compound  symmetry  theory  theoretical Eg [eV]
triclinic C₃Ta₂Ti₂  P-1, no. 2  r²SCAN+SOC  0.00